Computed values

When Sn4Se7S (space group R3m) is calculated with r2SCAN, the atomic volume is 26.8 Å^3/atom.